compound & symmetry & functional & result \\
\hline
hexagonal Y$_{2}$CoAl$_{3}$ & P6$_{3}$/mmc & r²SCAN & modulus of elasticity in shear 60.2 GPa; Young's modulus of elasticity 147 GPa; Poisson's ratio (μ) 0.22; crystallographic density D$_{x}$ 4.66 g cm⁻³; bulk modulus 86.9 GPa; universal anisotropic index 0.02 \\
tetragonal BaPd$_{2}$GaSn & P4/nmm & r²SCAN & absolute value of the nuclear quadrupole coupling constant of gallium 15.0 MHz; highest Ga NQR frequency 7.51 MHz; V$_{zz}$(Sn) 2.27 ×10²¹ V/m²; Sn-site field-gradient asymmetry parameter 0.00 \\
rhombohedral AgAu$_{12}$Al$_{6}$ & R$\bar{3}$ & r²SCAN & CIELAB lightness 87; colour parameter a* 0.00; color parameter b* 3; chroma (C*$_{ab}$) 3 \\
TiVB3 & Cmcm & r²SCAN & imaginary dielectric function ε$_{2}$ (interband only) at 3 eV 17; imaginary dielectric function ε$_{2}$ (interband only) at 5 eV 9.7 \\
orthorhombic ScPd$_{2}$Si & Pnma & r²SCAN & mean Bader charge on scandium atoms 1.67 e; mean Bader charge on palladium atoms -0.92 e; mean Bader charge on silicon atoms 0.17 e \\
cubic Ba$_{2}$CuPoO$_{6}$ & Fm$\bar{3}$m & r²SCAN & bulk modulus B$_{0}$ 129 GPa \\
tetragonal ordered SrTe$_{0.8}$Se$_{0.2}$ & I4/mmm & r2SCAN+rVV10 & K/μ 1.56; v$_{l}$ 3.84 km/s; transverse wave speed c$_{T}$ 2.26 km/s; mean sound velocity v$_{m}$ 2.51 km/s; T$_{Debye}$ 226 K; minimum lattice thermal conductivity 0.43 W/m-K \\
trigonal YInTeO$_{6}$ & P312 & r²SCAN & energy above hull (E$_{hull}$) 41 meV atom⁻¹; crystal binding energy relative to isolated atoms 5.01 eV atom⁻¹; crystallographic density D$_{x}$ 5.98 g cm⁻³; heat of formation with spin-orbit effects included -2.135 eV atom⁻¹ \\
orthorhombic Sc$_{2}$ZrF$_{11}$ & Ibam & r²SCAN & mean Bader charge on scandium atoms 2.29 e; mean Bader charge on zirconium atoms 2.95 e; mean Bader charge on fluorine atoms -0.68 e \\
cubic La$_{2}$Ti$_{3}$O$_{9}$ & I23 & r²SCAN & per-atom electron population of the occupied La(5d) states 1.0; DOS-weighted average of E − E$_{VBM}$ over occupied La 5d states -2.64 eV; per-atom electron population of the occupied La(4f) states 0.2; DOS-weighted average of E − E$_{VBM}$ over occupied La 4f states -1.63 eV; per-atom electron population of the occupied Ti(3d) states 1.9; DOS-weighted average of E − E$_{VBM}$ over occupied Ti 3d states -2.96 eV \\
orthorhombic La$_{3}$O$_{2}$F$_{5}$ & Pnma & r²SCAN & K/μ 1.76; v$_{l}$ 4.28 km/s; transverse wave speed c$_{T}$ 2.43 km/s; mean sound velocity v$_{m}$ 2.70 km/s; T$_{Debye}$ 323 K; minimum lattice thermal conductivity 0.82 W/m-K \\
tetragonal Li$_{2}$TlVSe$_{4}$ & I$\bar{4}$2m & r2SCAN+rVV10 & V$_{zz}$(V) -1.79 ×10²¹ V/m²; V-site field-gradient asymmetry parameter 0.00; absolute value of the nuclear quadrupole coupling constant of vanadium 2.26 MHz; highest V NQR frequency 0.483 MHz; V$_{zz}$(Se) -4.23 ×10²¹ V/m²; Se-site field-gradient asymmetry parameter 0.33 \\